First-principles data

GaZnCoPt (F-43m, cubic) by AM05 (remark: not the ground state) -> electronic DOS in a window of about ±0.2 eV centered on the Fermi energy 0.509 states/eV per atom, ⟨vF⟩ 4.106 10⁵ m/s, spin polarisation of the electronic states near the Fermi level 34.33 %, maximum spin magnetic moment on a single atom 0.383 μB